Ta4Au [Fmmm, no. 69] by r2SCAN → atomic volume 17.8 Å3/atom
CaPdCu2Ga4 [R-3m, no. 166] by r2SCAN → atomic volume 17.1 Å3/atom
Sr4RhBr3 [P2/c, no. 13] by r2SCAN+rVV10 → atomic volume 33.1 Å3/atom
KSF5 [Cc, no. 9] by r2SCAN → atomic volume 15.4 Å3/atom